Simulation summary

[DFT-r2SCAN] Σ5 (210)[001] symmetric tilt CSL boundary of an L1_2 Al3Sc bicrystal with carbon in interstitial boundary sites, 2.68 solute atoms/nm²: closest C-Al approach = 2.01 Å, closest C-Sc approach = 2.25 Å, Δδ_n (normal expansion, relative to clean GB) = 0.07 Å